With r2SCAN, we obtain for ZnInGaTe$_{2}$S$_{2}$ [P1] an energy of formation of -0.65 eV per atom.